| Compound | Symmetry | Case | Method | Remark | Result |
|---|---|---|---|---|---|
| reaction Ni(acac)2(g) + CH3CH2OH(g) → Ni(s) + 2 Hacac(g) + CH2CHOH(g) | - | Hacac: acetylacetone (enol), acac: acetylacetonate | rev-vdW-DF2 | this method missed its lab check, putting depositions too far uphill | ΔEel for the reaction 0.73 eV; Gibbs reaction energy at 200 °C, all gases at 1 bar each -0.28 eV; Gibbs reaction energy at 300 °C, all gases at 1 bar each -0.47 eV; Gibbs reaction energy at 400 °C, all gases at 1 bar each -0.65 eV |
| hydroxylated monoclinic HfO2(-111), with 2.3 terminal OH and 2.3 bridging OH per nm² | - | band of the antisymmetric S-O stretch of O bonded to Hf and S (one mode per cell) at the reacting site after the step OH* + MeSO3H → O3SMe* + H2O, 1.3 nm² cell | r2SCAN+rVV10 | the product may have lower forms | mean length of the bonds involved in the stretch 1.478 angstrom; Cartesian spring constant between the bonded atoms along the internuclear axis 39.4 eV/Å² |
| Hf(NH2)F2(ads) → Hf(NH2)F(ads) + F(ads) on HfN(100) with mixed Hf/N termination | - | - | r2SCAN+rVV10//rev-vdW-DF2 | this method puts whole depositions too far uphill | ΔE of reaction with adsorbates at infinite separation 0.13 eV |
| Ta4N3 | I4/mmm | Ru migration by the interstitial mechanism, vacancy-ordered rock-salt structure | optB86b-vdW on r2SCAN geometries | not checked against measurements; a lower path may be missing | in-plane migration barrier, (001) plane 2.95 eV; activation energy for migration in three dimensions 3.62 eV; highest saddle-point energy along the Ru diffusion path relative to bulk Ru 8.70 eV |
| (0001) surface of β-Si3N4 terminated by NH2 (6.0 nm⁻²) and NH (6.0 nm⁻²) | - | etch step (*N)2(*NH)Si(OH) + HCl(g) → (*N)2(*NH)SiCl + H2O(g) (HCl replacing OH), supercell cross-section 1.50 nm² | HSE06-D3(BJ)//r2SCAN+rVV10 with a CCSD(T) cluster correction | r2SCAN+rVV10 missed its lab check on barriers; a higher saddle may lie on the way | ΔETS vs. isolated reactants 1.66 eV; ΔE‡_rev (adsorbed products → TS) 1.76 eV |
| the aqueous reaction CH3COOH + Si(OH)3(N(SiH3)2) → Si(OH)3(OC(O)(CH3)) + SiH3(NHSiH3) | - | undissociated molecules at 1 mol/L in pure water, no explicit solvent | ωB97M-V/SMD//B3LYP-D4 | checked against only a few measurements | free-energy change ΔG from reactants to products at 25 °C -16.4 kJ mol⁻¹; ΔE_elec of reaction -9.9 kJ mol⁻¹ |
| oxidative-addition intermediate for Pt(CH3)2(g) + PH3(g) → PtH(CH3)2(PH2)(g) | - | singlet state, old and new bonds both present | ωB97M-V//ωB97X-D3(BJ) | not checked against measurements; strong spin-orbit coupling is left out | relative enthalpy at 298 K (vs. separated reactants) -71.4 kJ mol⁻¹ |
| diffusion of the pair of substitutional Nb and a vacancy on Al sites along the Σ5 (310)[001] symmetric tilt grain boundary in L12 Al3Sc | - | - | RPBE | not checked against measurements | migration energy along [001] 1.85 eV; migration energy along [1-30] 3.47 eV; lowest-direction migration energy relative to bulk 0.51 eV; migration barrier in the easiest direction minus the bulk's, plus the segregation energy -1.73 eV |
| hydroxylated wurtzite ZnO(0001) (5.6 bridging OH/nm²) | - | surface Zn atom (bonded to 3 O, and to O of the adsorbate; 1.3 Å below the adsorbate-free surface's top heavy atom) beside the adsorbed product of the step O-ZnEt* + H2O2 → O-Zn(OEt)* + H2O (earlier: ZnEt2 binds at O-H and loses Et as C2H6), surface concentration Γ = 0.92 nm⁻² | HSE06 ΔSCF on r2SCAN+rVV10 geometries | its lab check passed, but had no case like this; the slab has an unscreened polarization field; the slab's own field lowers the top's lines by roughly 0.2 eV against the substrate's; its calibration, in a metal, may not carry over; the product may have lower forms | Zn 2p3/2 core ionization energy (relative to the vacuum level of the surface with no adsorbate, calibrated using one experimental peak) 1024.32 eV |
| amorphous indium gallium zinc oxide with an atomic ratio of In:Ga:Zn = 3:1:1 | - | O atom (neighbours In at 2.09 Å (which has 6 O), In at 2.21 Å (5 O), In at 2.22 Å (6 O), Zn at 2.37 Å (5 O); 2.62 Å from the defect) at an O vacancy with one H 2.2 Å away (charge -1; as H on metal; the missing O was bonded to 2 In and 1 Zn; the metals nearest to the vacant site are In at 1.6 Å, Zn at 1.7 Å, In at 2.4 Å, Ga at 3.3 Å and In at 3.5 Å) | r²SCAN | such values missed their lab check; a learned potential made the glass; it may ionize in a larger cell; metals trap two of the electrons, and in HSE06 such forms are almost never as stable as charge +1; the sign means little, as η is near 1 | ¹⁷O C_Q -3.31 MHz; η (EFG) 0.94 |
| atomic N adsorbed on α-cristobalite SiO2(101) with 4.9 Cl per nm² | - | at an adsorbate coverage of 0.61 per square nanometre | r2SCAN+rVV10 | at best metastable, as a reacted form is lower in r2SCAN+rVV10 | deformation energy of the surface 0.00 eV; E_int between the deformed adsorbate and surface -0.12 eV; change in nonlocal dispersion energy on adsorption -0.08 eV; ZPE change on adsorption 0.01 eV |
| amorphous indium gallium zinc oxide with an atomic ratio of In:Ga:Zn = 1:3:2 | - | O atom (bonded to 2 Ga and 2 Zn; 2.67 Å from the defect) at interstitial H (charge -1; as H on metal; nearest metals In at 1.9 Å, Ga at 1.9 Å, Zn at 2.0 Å, Ga at 3.1 Å and Ga at 3.3 Å) | HSE06 on r2SCAN geometries | such values missed their lab check; a learned potential made the glass; usually not the lowest form at this charge | ¹⁷O C_Q -2.56 MHz |
| Zr at the Σ13 (510)[001] symmetric tilt grain boundary in bcc Mo | - | most stable site, one solute atom per 0.76 nm² | r²SCAN | - | closest Zr-Mo separation at the solute atom 3.00 angstrom; net atomic charge of the Zr solute (Bader) 1.37 e; Voronoi volume of the Zr solute 20.2 Å³ |
| F interstitial in amorphous Ga-Zn-O (Ga:Zn = 1:1) | - | mean over 3 sites with 2 Zn around the defect's anion | HSE | a learned potential made the glass; not checked against measurements; a lower hop is often missed; one hop doesn't show how mobile it is | minimum migration barrier for a single F hop in the -1 charge state 1.19 eV |
| gaseous Ru(OH)F5 | - | - | ωB97X-D3(BJ) | spin-contaminated | electric dipole magnitude 4.08 D |
| Ru(0001) with no preadsorbed species | - | band of the Si-F stretch of F bonded to Si (the higher in wavenumber of 2 such; one mode per cell) at the reacting site before the step F* + SiF3* → SiF4 (earlier: SiF4 dissociates at its bond to F), supercell cross-section 1.0 nm² | GGA-PBEsol | not checked against measurements | IR intensity per cell with the field normal to the surface 76 km/mol |
| amorphous In-Ga mixed oxide with a molar In-to-Ga ratio of 3:1 | - | O atom (bonded to 2 In and 2 Ga; 3.96 Å from the defect) at an O vacancy holding two H (charge 0; as two H on metals; the missing O was bonded to 3 In and 1 Ga; nearest metals Ga at 2.1 Å, In at 2.2 Å, In at 2.2 Å, In at 2.3 Å and In at 3.6 Å) | r²SCAN | not checked against measurements; a learned potential made the glass; with the core hole its sign may differ | ΔEB(O 1s, initial state) with respect to the pristine-film O average -0.23 eV; O 1s binding energy shift in the initial-state approximation, relative to the same atom without the defect 0.15 eV |
| hexagonal La2O3 | - | aluminum-vacancy pair (AlLa–VO), defect charge +2, sites: O (6 × La at 2.73 Å) and O (4 × La at 2.37–2.45 Å) | r²SCAN | - | QTAIM charge of a single La atom 3.5 Å away from the defect centre 2.10 e; QTAIM charge of a single La atom 3.6 Å away from the defect centre 2.07 e; QTAIM charge of a single O atom 3.8 Å away from the defect centre -1.37 e; QTAIM charge of a single La atom 3.9 Å away from the defect centre 2.09 e; QTAIM charge of a single O atom 4.3 Å away from the defect centre -1.37 e; QTAIM charge of a single O atom 4.7 Å away from the defect centre -1.52 e |
| orthorhombic (Pca2_1) Hf0.5Zr0.5O2(001) ferroelectric capacitor with Ti-terminated TiN(111) electrodes at zero bias | - | 8 cation planes thick, ordered alloy, rock-salt TiN strained to fit the film, single domain, polarization counted from cubic fluorite, with Al in place of all the outermost cations and 1/2 O removed for each outermost cation at its top interface | LDA on r2SCAN+rVV10 geometries | not checked against measurements; an interface reacted; such voltages were far off in lab checks, mostly with the wrong sign | internal bias voltage at zero displacement field (top minus bottom electron barrier height) 0.46 V |
| RhAl | Pm-3m, cubic | random distribution of Mg on the Al sublattice, 11.8 defects per 100 lattice sites, i.e. 24% of the Al sublattice | GGA-PBEsol | - | theoretical density 8.01 g/cc; volumetric strain with respect to the ideal crystal with an equal number of sites (error bar of at least 0.5 percentage points) 2.2 % |
| hydroxylated rutile SnO2(110), with 4.7 terminal OH and 4.7 bridging OH per nm² | - | ordered monolayer of the aminosilane C8H21NSi (O-H* + R-SiMe2(NMe2) → O-SiMe2R* + HNMe2, R = butyl) | BEEF-vdW on rev-vdW-DF2 geometries | this kind of calculation missed its lab check; sensitive to the slab's thickness | most favorable packing density by energy per molecule (2.33 or 3.11) 2.33 molecules/nm² |
| NiSi2 | Fm-3m, cubic | tin substituting for silicon (SnSi), chemical potentials bounded by the elemental phases or spontaneous vacancy formation, competing compounds not considered | RPBE on r2SCAN geometries | not checked against measurements | defect formation energy of dissolved Sn, Ni-rich chemical potentials, bulk Sn reference 0.71 eV; defect formation energy of dissolved Sn, Si-rich chemical potentials, bulk Sn reference 1.18 eV |
| first transition state in the aqueous cleavage of the Y-O bond of Y(OH)2(H2O)-OSi(OH)3 (a cluster model of a silicate of Y) by HF with H3O⁺ | - | 3 further explicit waters, etchant at 1 mol/L, its parts already together, a path on which the metal first binds the new group; at this point: Y-F forms | B3LYP-D4/C-PCM | - | magnitude of the imaginary vibrational frequency 85 cm⁻¹ |
| otherwise adsorbate-free Ge(001)-(2×1) | - | reaction SbH2* → SbH* + H* (decomposition of an adsorbed fragment; the group's H moves to a surface Ge atom that is bonded to its site, and its Sb atom bonds to a surface Ge atom that is bonded to its site) at neighbouring atoms of two dimers in one row (Ge-SbH2 and Ge-H), periodic surface cell, 2.56 nm² | transition-state theory on HSE06-D3(BJ)//r2SCAN+rVV10 | r2SCAN+rVV10 missed its lab check on barriers; a state with two lone dangling bonds may have a lower, spin-polarized form; this method's largest rise lies between other states | log₁₀ of the first-order rate constant for barrier crossing at 300 °C, in s⁻¹ 10.4; log₁₀ of the first-order rate constant for barrier crossing at 400 °C, in s⁻¹ 10.6; log₁₀ of the first-order rate constant for barrier crossing at 500 °C, in s⁻¹ 10.8 |
| IrCl adsorbed on Ir(111) precovered with 3.9 N per nm² | - | 1.03 nm² cell | r2SCAN+rVV10//rev-vdW-DF2 | the same calculation in rev-vdW-DF2 missed its lab check on clean surfaces | formation energy with Ir(s), HCl(g) and H2(g) as reference states 0.59 eV; change in adsorption energy relative to the clean surface (positive = weaker binding) 0.64 eV |
| the aqueous cleavage of the Si-N bond of Si(SiH3)3-NHSiH3 (a cluster model of silicon-rich nitride) by water (helped by H3PO4) | - | 3 further explicit waters, etchant at 1 mol/L, direct path with no adduct | PBE0-D3(BJ)/SMD//B3LYP-D4 | this method missed its lab check; ωB97M-V's Si-N barriers are far below those from measured etch rates | activation free energy at 25 °C (largest rise from the reactants or any earlier minimum) 44.8 kJ mol⁻¹; log₁₀(k_TST/s⁻¹) per bond (25 °C, [etchant] = 1 M) 5.0 |
| [Zr(P2O7)(H2O)6](aq) | - | square antiprismatic, singlet, ligand bound by 2 phosphoryl O; ligand, in any protonation state: pyrophosphate | B3LYP-D4/C-PCM with no outer waters | - | highest normal-mode frequency (harmonic) 3824 cm⁻¹ |
| amorphous InGaZnO4 with no terminating surface groups | - | reaction SiCl4 → SiCl3* + Cl* (dissociative adsorption), slab area 1.16 nm² per cell | r2SCAN+rVV10 | one patch of a glass that a learned potential made; charges from the smooth valence density | summed Bader charge of the atoms from the gas phase in the adsorbed-product state 0.23 e |
| rock salt Al0.67Sc0.33N with As on 4.17% of the anion sites | - | fully relaxed, single Al32Sc16N46As2 SQS | r2SCAN+rVV10 | - | effective coordination number around As 5.7; average first-shell bond length of As 2.398 angstrom |
| the reaction Hf(MeCp)2* → Hf(cyclo[C(CH2)CHCHCHCH])(MeCp)* + H* on Si-terminated HfSi(210) (axes b < c < a) | - | - | rev-vdW-DF2 | this method missed its lab check; the barrier may be too low, as DFT didn't follow the whole path | forward barrier Ea,fwd, referenced to the adsorbed reactant 0.98 eV |
| Si vacancy with added H near the interface of pseudomorphic Si0.75Ge0.25 on Si(001) | - | located in Si0.75Ge0.25, interface 1 at a distance of 3.4 Å | HSE | one site in one model | integrated spin density in charge state 0 1 μ_B; closest-neighbor bond length of the H atom, to Si, charge state 0 1.491 angstrom; intrinsic atomic orbital charge, H atom, q = 0 -0.09 e; maximum on-site spin moment from Hirshfeld partitioning, on Si, charge state 0 0.46 μ_B |
| Zn-segregated Ru(0001)/α-quartz SiO2(0001) coincidence interface, O-terminated | - | one solute atom per 0.82 nm², with SiO2 strained -0.9% and -0.9% to fit a 13:4 surface-cell match at 13.9° rotation | GGA-PBEsol | not checked against measurements; an idealized interface, with no sites tried inside the SiO2; may depend strongly on the coverage | impurity segregation energy from substitutional solution in bulk ruthenium, energetically most favourable site (negative if bound) -0.82 eV |